Within r²SCAN, Sc12IrIn3 (P4/mmm) is found to have a Vzz(Ir) of 24.9 ×10²¹ V/m², an EFG asymmetry (Ir) of 0.00, an absolute value of eQV_zz/h at the iridium nucleus of 492 MHz and a highest nuclear quadrupole resonance frequency of iridium of 246 MHz.
the GaN/a-Ti0.9Zr0.1O2 interface was studied in r²SCAN (remark: a learned potential made the glass), where its insulator mass density ρ equals 3.494 g cm⁻³ and its high-frequency dielectric constant of the insulator equals 4.691.